{"formula": "neutral P atom interacting with a neutral Ar atom in vacuum", "case": "lowest state found, referenced to the free atoms", "xc": "scalar-relativistic PBE0", "remark": "not checked against measurements", "interaction energy at a separation of 1.6 Å [eV]": 7.097, "interaction energy at a separation of 1.8 Å [eV]": 3.794, "interaction energy at a separation of 2 Å [eV]": 2.441, "interaction energy at a separation of 2.2 Å [eV]": 1.913, "interaction energy at a separation of 2.4 Å [eV]": 1.123, "interaction energy at a separation of 2.6 Å [eV]": 0.614}
{"formula": "neutral Na atom interacting with a neutral Ge atom in vacuum", "case": "lowest state found, referenced to the free atoms", "xc": "scalar-relativistic CCSD(T)", "remark": "not checked against measurements", "interaction energy at a separation of 1.6 Å [eV]": 5.814, "interaction energy at a separation of 1.8 Å [eV]": 2.430, "interaction energy at a separation of 2 Å [eV]": 0.487, "interaction energy at a separation of 2.2 Å [eV]": -0.566, "interaction energy at a separation of 2.4 Å [eV]": -1.079}
{"formula": "neutral Rh atom interacting with a neutral Ta atom in vacuum", "case": "lowest state found, referenced to the free atoms", "xc": "scalar-relativistic PBE0", "remark": "not checked against measurements", "interaction energy at a separation of 0.8 Å [eV]": 633.7, "interaction energy at a separation of 0.9 Å [eV]": 370.4, "interaction energy at a separation of 1 Å [eV]": 219.3}
{"formula": "neutral Be atom interacting with a neutral F atom in vacuum", "case": "lowest state found, referenced to the free atoms", "xc": "scalar-relativistic LDA", "remark": "not checked against measurements", "interaction energy at a separation of 0.25 Å [eV]": 566.1, "interaction energy at a separation of 0.3 Å [eV]": 379.3, "interaction energy at a separation of 0.35 Å [eV]": 268.2, "interaction energy at a separation of 0.4 Å [eV]": 199.1, "interaction energy at a separation of 0.45 Å [eV]": 153.8, "interaction energy at a separation of 0.5 Å [eV]": 118.9}